DFT results

r²SCAN+rVV10 gives a free-standing (101) film of 8 cation layers cut from polar orthorhombic (Pca21) HfO2 (polar axis c, at -3% biaxial strain, with 1 × (OH⁻ added on the positive face and H⁺ added on the negative face) per 34 Å² cell) (remark: not checked against measurements) an interlayer spacing between cation layers 7 and 8 (numbered from the positively polarized surface) of 1.694 angstrom. r²SCAN+rVV10 predicts that a free-standing (011) film of 8 cation layers cut from polar orthorhombic (Pca21) Hf0.5Zr0.5O2 (polar axis c, Hf and Zr in alternate planes, at -3% biaxial strain, bare, faces named by its polarization as cut) (remark: not checked against measurements; the film left that phase as it relaxed, and what it became depends on the search) has an interlayer spacing between cation layers 7 and 8 (numbered from the positively polarized surface) of 1.231 angstrom. r²SCAN+rVV10 gives a free-standing (011) film of 8 cation layers cut from polar orthorhombic (Pca21) ZrO2 (polar axis c, at -3% biaxial strain, bare, faces named by its polarization as cut) (remark: not checked against measurements; the film left that phase as it relaxed, and what it became depends on the search) an interlayer spacing between cation layers 7 and 8 (numbered from the positively polarized surface) of 1.241 angstrom.